{"compound": "hexagonal FeGe", "space_group": "P6/mmm", "method": "r²SCAN", "formation energy [eV/atom]": 0.01}
{"compound": "post-perovskite CaIrO₃", "system": "neutral O vacancy (V_O), at the O-rich extreme", "method": "r²SCAN", "formation energy [eV]": 3.53}
{"compound": "Ag₈Al₄Tb", "space_group": "I4/mmm", "method": "r²SCAN", "shear modulus [GPa]": 37, "Young's modulus [GPa]": 98}
{"compound": "Na15Ba12RhAs16", "space_group": "Cm", "method": "r2SCANh", "volume [Å³/atom]": 27.8}